crystal & space group & functional & remark & E_form [eV atom⁻¹] & observed \\
\hline
HfIn2CdO6 & P-6m2 & HSE06 & doubtful: it includes the strain energy of another functional's geometry & -1.86 & - \\
AlZnDy & P-62m & SevenNet-l3i5 (machine-learned potential) & - & -0.47 & - \\
Li2O & P42/mnm & LDA & doubtful: it includes the strain energy of another functional's geometry & -2.11 & Li2O (anti-CaF2 type, Fm-3m): formation enthalpy -599.1 kJ/mol, or -2.07 eV/atom \\
TaS3 & Cmcm & HSE06+D3(BJ) & - & -1.01 & - \\
Al5W2Ti & P4/mmm & MACE-MPA-0 (machine-learned potential) & - & -0.21 & - \\
AuRhTa & I4mm & WC & doubtful: it includes the strain energy of another functional's geometry & -0.37 & - \\
InHgAsSe & R3m & PET-OMAD-S (machine-learned potential) & - & -0.22 & - \\
InAgCoSb & P2/m & mBEEF & doubtful: it includes the strain energy of another functional's geometry & 0.09 & - \\
Sn2GeSSe5 & P3m1 & mBEEF & doubtful: it includes the strain energy of another functional's geometry & -0.20 & - \\
Al2PtMo4Nb & Pm & r2SCAN+SOC & - & -0.26 & - \\
MoCs3O3F3 & R3 & WC & doubtful: it includes the strain energy of another functional's geometry & -2.48 & - \\
In3AlNSb3 & P3m1 & LAK & doubtful: it includes the strain energy of another functional's geometry & 0.03 & - \\
Ga2B2N3Sb & R3m & rev-vdW-DF2 & - & -0.35 & - \\
GaPbInF6 & P312 & SCAN & doubtful: it includes the strain energy of another functional's geometry & -2.43 & - \\
Ir2Ta3Zr3 & Pmm2 & MS-PBEl & doubtful: it includes the strain energy of another functional's geometry & -0.44 & - \\
LiMgAsO4 & I-4 & SevenNet-0 (machine-learned potential) & - & -1.99 & - \\
InHgPS & R3m & HSE06 & doubtful: it includes the strain energy of another functional's geometry & -0.31 & - \\
ordered LaTe0.5S0.5 & R-3m & PBEsol & - & -1.93 & - \\
CoNb2W & R-3m & PBEsol & - & 0.33 & - \\
Bi2InCu2 & P21/m & PBEsol & - & 0.10 & - \\
InAlSe2 & R-3m & r2SCAN & - & -0.69 & - \\
Ga6Fe5Mn & Immm & r2SCAN & not the ground state; doubtful & -0.07 & - \\
CsSbSeTe & R3m & PET-OMAD-S (machine-learned potential) & - & -0.59 & - \\
MoVB2 & Cc & r2SCAN & - & -0.72 & - \\
Lu2Pd5B4 & Fmmm & r2SCAN & - & -0.38 & - \\
ordered Mg0.125Hg0.875S0.5Se0.5 & P3m1 & vdW-DF-cx & doubtful: it includes the strain energy of another functional's geometry & -0.36 & - \\
BiScPb2O6 & Fm-3m & TPSS & - & -1.61 & - \\
Y4NO3 & Pm-3m & GAM & - & -2.03 & - \\
Ni3CrS4 & P-43m & PET-OMat-S (machine-learned potential) & - & -0.57 & - \\
Mg3Hg2Se5 & I-4m2 & LAK & doubtful: it includes the strain energy of another functional's geometry & -0.86 & - \\
B2Al2P3Sb & Cm & WC & doubtful: it includes the strain energy of another functional's geometry & -0.17 & - \\
Pd5CrTe & P4/mmm & TM & doubtful: it includes the strain energy of another functional's geometry & -0.15 & - \\